First-principles data

- AlLiSi2N4 in Pmn21: r²SCAN bulk modulus 191 GPa
- strontium tantalum oxide Sr4Ta2O9 in P-3c1: r²SCAN bulk modulus 107 GPa
- TaRh6Tl5 intermetallic in Cmmm: r²SCAN bulk modulus 132 GPa
- FeAl2Te4 in R-3m: r2SCAN+rVV10 bulk modulus 30 GPa
- Ta15CuSi6N24 in P-62m: r²SCAN bulk modulus 235 GPa
- ZrAcO2N in Pnma: PBEsol bulk modulus 178 GPa
- sodium gold oxide Na3AuO3 in P42/mnm: r²SCAN bulk modulus 47 GPa
- Ca4Cu3Ga in Pmc21: r²SCAN bulk modulus 39 GPa
- cesium zinc telluride Cs2ZnTe2 in Pccm: r2SCAN+rVV10 bulk modulus 17 GPa
- MoBi23As8Te24 in Cm: r2SCAN+rVV10 bulk modulus 29 GPa
- ZrIrZn intermetallic in Cmcm: r²SCAN bulk modulus 172 GPa
- GaSiAs in Cmc21: r2SCAN+rVV10 bulk modulus 80 GPa
- CaCu3Ti2Ta2O12 in Pn-3: r²SCAN bulk modulus 219 GPa
- iron cobalt phosphide FeCoP in Pnma: r²SCAN bulk modulus 192 GPa
- olivine FeLiAsO4 in Pnma: r2SCAN+U bulk modulus 90 GPa
- zircon-type CrCaO4: r2SCAN+rVV10 bulk modulus 85 GPa [experiment: bulk modulus 103.7 GPa]
- Y3Mn4Fe4ScO16 in P1: r²SCAN bulk modulus 146 GPa
- cobalt platinum nitride Co2Pt2N in I4/mmm: r²SCAN bulk modulus 231 GPa
- YNiIn2 intermetallic in I4mm: PBEsol bulk modulus 92 GPa
- LiZnTaO4 in Imma: r²SCAN bulk modulus 135 GPa
- thallium cadmium oxide Tl2CdO2 in P63mc: r²SCAN bulk modulus 33 GPa
- strontium scandium sulfide SrSc2S4 in Pnma: r2SCAN+rVV10 bulk modulus 78 GPa
- LaFe3Pt2 in P6/mmm: r²SCAN bulk modulus 132 GPa
- SrZrP2O8 in P-1: r²SCAN bulk modulus 71 GPa